DFT results

With ωB97M-V/SMD//B3LYP-D4, we obtain for HCl-mediated In–O bond scission in the In₂O₃ model cluster In(OH)F(H₂O)-OIn(OH)₂(H₂O) in water (3 additional explicit water molecules, 1 M preassociated etchant, incoming ligand binds to the metal first) (remark: this method missed its lab check; the change with temperature is unreliable; the metal has fewer neighbors than in many solids, so may react far more easily than its film; the metal may hold too few waters; ωB97M-V's barriers on metals are below measured ones; forms with a further bridge, which can be much lower, were left out) a Gibbs energy barrier at 80 °C (largest rise from the reactants or any minimum reached first) of 41.1 kJ/mol and a log10 of the Eyring rate per bond in s⁻¹ (80 °C, 1 mol/L of preassociated etchant) of 6.8.
With DFT-r2SCAN, we obtain for an O atom (bonded to 1 In, 1 Ga and 2 Zn; 3.32 Å from the defect) at interstitial H (charge +1; as a hydroxyl; nearest metals In at 2.6 Å, Zn at 2.7 Å, In at 2.7 Å, Ga at 2.7 Å and In at 3.0 Å) in In-Ga-Zn oxide (amorphous, 2:1:2 metal atomic ratio) (remark: such values missed their lab check; a learned potential made the glass; the sign means little, as η is near 1) a quadrupole coupling C_Q of ¹⁷O of 3.74 MHz and a field-gradient asymmetry η of 1.
Calculations on the W(CO)₆/Si₀.₅Ge₀.₅(100) adsorption system, clean p(2×2) substrate with buckled dimers (molecularly adsorbed at 0.82 per nm²) with r2SCAN+rVV10 (remark: this method missed its lab check; one random arrangement of the alloy) yield an adsorption energy (negative if bound) of -0.52 eV.
With RPBE ΔSCF on r2SCAN+rVV10 geometries, we obtain for a surface Cu atom (bonded to 9 Cu, and to C of the adsorbate; 0.1 Å above the adsorbate-free surface's top heavy atom; one of 3 alike) beside the adsorbed product of the step Me* → CH2* + H* (earlier: Me is adsorbed alone) on bare Cu(111) (coverage 1.14 per nm²) (remark: the product may have lower forms) a core-level Cu 2p3/2 binding energy (from the Fermi level, calibrated to one measured line) of 932.73 eV and a core-level Cu 2p3/2 binding-energy shift (relative to the substrate's own line) of -0.08 eV.